Calculated properties

## K₂SnTe₂ [Cmc2₁, No. 36]
hybrid DFT (HSE06) results
calculated minimum vertical gap between the valence and conduction bands: 1.76 eV
calculated band gap including spin-orbit coupling: 1.55 eV

## CsSmCdTe₃ [Cmcm, No. 63]
hybrid DFT (HSE06) results
remark: 4f levels left out
calculated minimum vertical gap between the valence and conduction bands: 2.22 eV
calculated band gap including spin-orbit coupling: 1.91 eV